rutile germanium(IV) oxide, Hg at the Ge position (Hg_Ge), charge -2, atom: Ge with 6 O at 1.80 to 1.94 Å, 2.9 Å from the defect
functional: HSE06 ΔSCF on r²SCAN geometries
remark: such values missed their lab check
Ge 2p XPS chemical shift relative to the defect-free host: -0.98 eV